YSi2 in P6/mmm | DFT-LDA (remark: without LO-TO splitting) | maximum zone-center phonon frequency (no LO-TO splitting): 429 cm-1
Y3H3I2ClBr3 in Cm, on the lattice of Ac3H3I2ClBr3 | HSE06+D3(BJ) | computed bandgap: 4.20 eV
VPd2Ni in P4/mmm, No. 123 | HSE06 hybrid DFT | C13: 139.9 GPa | C33: 273.5 GPa | C44: 106.9 GPa | Poisson's ratio (Hill): 0.339 | polycrystalline longitudinal elastic wave velocity vl: 5.362 km s⁻¹ | S-wave velocity of the polycrystalline material: 2.648 km s⁻¹
cesium hexafluoroosmate(V) (CsOsF6) in R-3m, No. 166, under +1.2% shear between [1-100] and [11-20] | DFT (PBEsol) (remark: without LO-TO splitting) | maximum zone-center phonon frequency (no LO-TO splitting): 664 cm-1